Mg3Zn3S2Te3Se in Cm, No. 8, +2% uniaxial strain parallel to [010] by DFT-r2SCAN → min. optical phonon freq. at Γ (imag. as negative) 42.22 cm^-1, relative permittivity ε_r (electronic contribution, averaged over directions) 5.609, n_∞ (orientational average) 2.368
As2S3 in Pnma by r2SCAN+D3(BJ) → calculated minimum vertical band gap 1.391 eV [experiment: As2S3 (phase not stated): smallest direct gap = 2.9 eV (single crystal, 10 K, strong direct-transition edge, optical absorption)]
Ti-Al compound TiAl2 in P6_222, No. 180 by PBEsol+DMFT → largest long-lived d-shell local moment in the paramagnetic state 0.372 μ_B, maximum instantaneous local moment of a d shell 1.713 μ_B, quasiparticle mass enhancement factor m*/m_b 1.230
Mg-Sc-Pd-Cu compound MgScPdCu in F-43m, No. 216 by DFT-r2SCAN → E_f -0.52 eV/atom
Ru-Au compound RuAu3 in Pm-3m, No. 221 by BEEF-vdW → average Fermi velocity 2.416 10⁵ m/s
Ga5P2As3 in Imm2 by DFT-r2SCAN → hole effective mass m_h* harmonically averaged over directions 0.198 m_0
rock-salt ZnO in Fm-3m, -0.5% uniaxial strain along [001] by rigid-ion Morse (force field) → min. optical phonon freq. at Γ (imag. as negative) 325.4 cm^-1
scandium thallium indium chloride (ScTl2InCl6) in R3, No. 146, +3% uniaxial strain parallel to [1-100] by DFT-PBEsol → strain energy 0.748 meV per atom, stress along the uniaxial loading direction (positive for tension) 0.271 GPa